Calculated properties

bare Cu(111) surface, reaction [C2HN3]H* + RuO4 → [C2HN3]ORuO2(OH)* at a full inhibitor layer of 1,2,4-triazole (bound by triazole → C2H2N3* + ½ H2; 5.4 per nm²), 1.48 nm² slab cell, gas phase at 10 Pa | transition-state theory on optB88-vdW//r2SCAN+rVV10 (remark: not checked against measurements; from a constrained structure, not a true saddle; with estimated vibrations) | log10 of the net turnover frequency in s⁻¹ at 150 °C, neglecting competing reactions: -9.6 | log10 of the net turnover frequency in s⁻¹ at 250 °C, neglecting competing reactions: -7.6 | log10 of the net turnover frequency in s⁻¹ at 350 °C, neglecting competing reactions: -6.2
amorphous SiO2 with 4.1 OH per nm², reaction O-[C4H12NSi]* + Zr(NMe2)4 → O-Zr(NMe2)3* + [C4H12NSi]NMe2 (Zr(NMe2)4 = tetrakis(dimethylamido)zirconium) at a full inhibitor layer of bis(dimethylamino)dimethylsilane (bound by SiMe2(NMe2)2 + H* → SiC4H12N* + C2H7N; 2.1 per nm²), 1.45 nm² cell, gas at 10 Pa | transition-state theory on HSE06-D3(BJ)//r2SCAN+rVV10 (remark: not checked against measurements; an unconfirmed saddle; one patch of a glass that a learned potential made; the slab has a lower form; with estimated vibrations) | log10 of the net turnover frequency in s⁻¹ at 150 °C, neglecting competing reactions: -23.2 | log10 of the net turnover frequency in s⁻¹ at 250 °C, neglecting competing reactions: -19.7 | log10 of the net turnover frequency in s⁻¹ at 350 °C, neglecting competing reactions: -17.4
bare W(110) surface, reaction Mo(CO)6 → Mo(CO)5* + CO* at a full inhibitor layer of methanethiol (bound by MeSH → CH3S* + ½ H2; 8.1 per nm²), 1.48 nm² slab cell, gas phase at 10 Pa | transition-state theory on optB88-vdW//r2SCAN+rVV10 (remark: not checked against measurements; a higher saddle may lie on the way; from a constrained structure, not a true saddle; other bonds change too; the inhibitors move aside, over an unknown barrier; the product can fall back, so it assumes a further step that takes 1 s; the top may be a constrained point on the way into the layer; with estimated vibrations) | log10 of the net turnover frequency in s⁻¹ at 150 °C, neglecting competing reactions: -35.0 | log10 of the net turnover frequency in s⁻¹ at 250 °C, neglecting competing reactions: -29.1 | log10 of the net turnover frequency in s⁻¹ at 350 °C, neglecting competing reactions: -26.7
a-Al2O3 with an OH site density of 7.2 sites/nm², reaction [CHO2]* + MoO2Cl2 → Cl* + [CHO2]MoO2Cl* at a full inhibitor layer of HCOOH (bound by HCOOH + OH* → CHO2* + H2O; 4.5 per nm²), less one molecule per cell,, 1.11 nm² slab cell, gas phase at 10 Pa | transition-state theory on rev-vdW-DF2//r2SCAN+rVV10 (remark: not checked against measurements; one patch of a glass that a learned potential made; other bonds change too; the product can fall back, so it assumes a further step that takes 1 s; the slab has a lower form; with estimated vibrations) | log10 of the net turnover frequency in s⁻¹ at 250 °C, neglecting competing reactions: -12.0 | log10 of the net turnover frequency in s⁻¹ at 400 °C, neglecting competing reactions: -12.3 | log10 of the net turnover frequency in s⁻¹ at 550 °C, neglecting competing reactions: -12.5
a-HfO2 with an OH site density of 6.7 sites/nm², reaction O-[C3H9Si]* + Hf(NMe2)4 → O-Hf(NMe2)3* + [C3H9Si]NMe2 (Hf(NMe2)4 = tetrakis(dimethylamido)hafnium) at a full inhibitor layer of (diethylamino)trimethylsilane (bound by SiMe3(NEt2) + H* → SiC3H9* + C4H11N; 2.5 per nm²), less one molecule per cell,, 1.19 nm² slab cell, gas phase at 10 Pa | transition-state theory on HSE06-D3(BJ)//r2SCAN+rVV10 (remark: not checked against measurements; an unconfirmed saddle; one patch of a glass that a learned potential made; other bonds change too; with estimated vibrations) | log10 of the net turnover frequency in s⁻¹ at 150 °C, neglecting competing reactions: -14.0 | log10 of the net turnover frequency in s⁻¹ at 250 °C, neglecting competing reactions: -12.8 | log10 of the net turnover frequency in s⁻¹ at 350 °C, neglecting competing reactions: -11.9
Cu2O(100) with 5.6 bridging OH/nm² (model of native copper oxide), reaction O-H* + MoCl5 → O-MoCl4* + HCl at a full inhibitor layer of butanethiol (bound by BuSH + OH* → C4H9S* + H2O; 5.6 per nm²), less one molecule per cell,, 1.43 nm² slab cell, gas phase at 10 Pa | transition-state theory on rev-vdW-DF2//r2SCAN+rVV10 (remark: not checked against measurements; with estimated vibrations) | log10 of the net turnover frequency in s⁻¹ at 250 °C, neglecting competing reactions: -1.8 | log10 of the net turnover frequency in s⁻¹ at 400 °C, neglecting competing reactions: -1.7 | log10 of the net turnover frequency in s⁻¹ at 550 °C, neglecting competing reactions: -1.5
bare Ru(0001) surface, reaction MoO2Cl2 → MoOCl2* + O* at a full inhibitor layer of acetic acid (bound by AcOH → C2H3O2* + ½ H2; 7.6 per nm²), 1.57 nm² slab cell, gas phase at 10 Pa | transition-state theory on rev-vdW-DF2//r2SCAN+rVV10 (remark: not checked against measurements; the adsorbed precursor is ionized, so this holds only at about one per cell; the inhibitors move aside, over an unknown barrier; the product can fall back, so it assumes a further step that takes 1 s; with estimated vibrations) | log10 of the net turnover frequency in s⁻¹ at 250 °C, neglecting competing reactions: -29.4 | log10 of the net turnover frequency in s⁻¹ at 400 °C, neglecting competing reactions: -25.9 | log10 of the net turnover frequency in s⁻¹ at 550 °C, neglecting competing reactions: -23.6
bare Mo(110), reaction AlEt3 → AlEt2* + Et* (AlEt3 = triethylaluminium) at a full inhibitor layer of aniline (bound by aniline → C6H6N* + ½ H2; 2.6 per nm²), 1.54 nm² cell, gas at 10 Pa | transition-state theory on r2SCAN+rVV10 (remark: not checked against measurements; an upper limit; from a constrained structure, not a true saddle; the final products' energy is unknown; the inhibitors move aside, over an unknown barrier; the true top may be higher; with estimated vibrations) | log10 of the net turnover frequency in s⁻¹ at 150 °C, neglecting competing reactions: -23.5 | log10 of the net turnover frequency in s⁻¹ at 250 °C, neglecting competing reactions: -19.5 | log10 of the net turnover frequency in s⁻¹ at 350 °C, neglecting competing reactions: -16.8
clean TiN(100) surface, reaction EtSH → SH* + C2H5* (EtSH = ethanethiol), 1.16 nm² slab cell, gas phase at 10 Pa | transition-state theory on r2SCAN+rVV10 (remark: this method missed its lab check on sticking probabilities; a lower path may exist; the product can fall back, so it assumes a further step that takes 1 s; with estimated vibrations) | log10 of the net turnover frequency in s⁻¹ at 150 °C, neglecting competing reactions: -0.2 | log10 of the net turnover frequency in s⁻¹ at 250 °C, neglecting competing reactions: -0.1 | log10 of the net turnover frequency in s⁻¹ at 350 °C, neglecting competing reactions: -0.9 | log10 of the net turnover frequency in s⁻¹ at 450 °C, neglecting competing reactions: -2.5
beta-Si3N4 (0001) with 6.0 OH and 6.0 NH groups per nm², reaction Ru(acac)2(CO)2 → Ru(acac)2(CO)* + CO (Ru(acac)2(CO)2 = bis(acetylacetonato)dicarbonylruthenium), 1.50 nm² slab cell, gas phase at 10 Pa | transition-state theory on r2SCAN+rVV10 (remark: this method missed its lab check on sticking probabilities; a lower path may exist; the saddle may be that of another motion; the slab has a lower form; with estimated vibrations) | log10 of the net turnover frequency in s⁻¹ at 150 °C, neglecting competing reactions: -17.9 | log10 of the net turnover frequency in s⁻¹ at 250 °C, neglecting competing reactions: -15.0 | log10 of the net turnover frequency in s⁻¹ at 350 °C, neglecting competing reactions: -13.0 | log10 of the net turnover frequency in s⁻¹ at 450 °C, neglecting competing reactions: -11.5